{"formula": "GaBP2", "sg": "No. 115", "xc": "GGA-PBEsol", "volumetric mass density [g/cm³]": 3.824, "average nearest-neighbor distance ⟨dNN⟩ [Å]": 2.103, "average distance d_avg from B to the 4 nearest atoms [Å]": 2.041, "average distance d_avg from Ga to the 4 nearest atoms [Å]": 2.290}
{"formula": "HfSnSi2O8", "sg": "Imm2", "xc": "GGA-PBEsol", "volumetric mass density [g/cm³]": 6.604, "average nearest-neighbor distance ⟨dNN⟩ [Å]": 1.811, "lattice parameter a [Å]": 6.348, "unit-cell parameter b [Å]": 6.413, "lattice parameter c [Å]": 5.946, "average distance d_avg from Sn to the 6 nearest atoms [Å]": 2.045}
{"formula": "ScInGa2Al2N6", "sg": "No. 8", "xc": "r²SCAN", "volumetric mass density [g/cm³]": 4.947, "average nearest-neighbor distance ⟨dNN⟩ [Å]": 1.945, "lattice parameter a [Å]": 11.93, "unit-cell parameter b [Å]": 3.271, "lattice parameter c [Å]": 7.771, "conventional unit cell angle β [degrees]": 104.6}
{"formula": "MgZn3O4", "sg": "Pm-3m", "xc": "GGA-PBEsol", "volumetric mass density [g/cm³]": 6.108, "average nearest-neighbor distance ⟨dNN⟩ [Å]": 2.130, "lattice parameter a [Å]": 4.260, "average distance d_avg from Zn to the 6 nearest atoms [Å]": 2.130, "average distance d_avg from Mg to the 6 nearest atoms [Å]": 2.130}